Calculated properties

r2SCAN + T-matrix and Boltzmann transport gives Cr_C in 4H-SiC (P63mc) (4H, C(k) site, q = +1, 3 unpaired electrons, off-center Cr resembling an interstitial-vacancy pair, phonon-carrier scattering neglected, defect concentration 1×10²⁰ cm⁻³) (remark: this method missed its lab check on dopants that give free carriers; the defect's scattering is probably a little low; leaves out scattering by the defect's spin or reorientation) an average defect scattering rate of 2 THz phonons from the force-constant difference alone of 0.43 ns⁻¹, an average defect scattering rate of 3 THz phonons from the force-constant difference alone of 2.9 ns⁻¹, an average defect scattering rate of 4 THz phonons from the force-constant difference alone of 15 ns⁻¹, an average defect scattering rate of 6 THz phonons from the force-constant difference alone of 140 ns⁻¹, an average defect scattering rate of 8 THz phonons from the force-constant difference alone of 190 ns⁻¹ and an average defect scattering rate of 12 THz phonons from the force-constant difference alone of 160 ns⁻¹.

r2SCAN + T-matrix and Boltzmann transport gives an erbium-on-indium substitution in bixbyite indium sesquioxide (C2-symmetric In site, neutral, 1e20 defects/cm³) (remark: this method missed its lab check) an average defect scattering rate of 0.5 THz phonons from the force-constant difference alone of 0.0017 ns⁻¹, an average defect scattering rate of 1 THz phonons from the force-constant difference alone of 0.026 ns⁻¹, an average defect scattering rate of 1.5 THz phonons from the force-constant difference alone of 0.14 ns⁻¹, an average defect scattering rate of 2 THz phonons from the force-constant difference alone of 0.53 ns⁻¹, an average defect scattering rate of 3 THz phonons from the force-constant difference alone of 3.4 ns⁻¹ and an average defect scattering rate of 4 THz phonons from the force-constant difference alone of 3.9 ns⁻¹.